{"compound": "bare Mo(110) vs. amorphous Si3N4 (4.3 nm⁻² NH2, 4.3 nm⁻² NH)", "system": "initial uptake of bis(tert-butylimido)bis(dimethylamido)molybdenum with no inhibitor, p_precursor = 10 Pa", "method": "transition-state theory on optB88-vdW//r2SCAN+rVV10 (no better than guessing on published processes)", "remark": "r2SCAN+rVV10 missed its lab check on sticking probabilities; first steps on ideal surfaces, not a film's selectivity; one patch of a glass that a learned potential made; the slab has a lower form; this approach missed its lab check on selectivity; uptake on Mo(110) may be too high", "log10(R_Mo(110)/R_Si3N4) for uptake at 150 °C": 2.8, "log10(R_Mo(110)/R_Si3N4) for uptake at 250 °C": 4.0, "log10(R_Mo(110)/R_Si3N4) for uptake at 350 °C": 4.8}